First-principles data

Task: estimate the r²SCAN on HSE06 geometries result for the carbon–carbon complex (C_Si–C_i) in 4H-silicon carbide (space group P63mc) (4H polytype, charge +1, spin 1/2, on the quasi-cubic site of Si, about Cs symmetry, nucleus: C with 1 C at 1.52 Å and 3 Si at 1.88 to 1.98 Å, 1.52 Å from the atom with the most spin, mean of 2 alike) (remark: in a test radical the isotropic part was over 25% off the all-electron value).
Answer: ¹³C Fermi contact term a -12.5 MHz and ¹³C anisotropic hyperfine parameter b (A∥ = a + 2b) 3.37 MHz

Task: estimate the PBEsol on HSE06 geometries result for a vanadium substitutional in cubic diamond (carbon) (charge -1, spin 1, about Td symmetry, nucleus: C with 4 C at 1.49 to 1.56 Å, 2.57 Å from the atom with the most spin, mean of 12 alike).
Answer: ¹³C Fermi contact term a 22.8 MHz, ¹³C anisotropic hyperfine parameter b (A∥ = a + 2b) 1.29 MHz and Voronoi atomic spin population ρ 0.019 electrons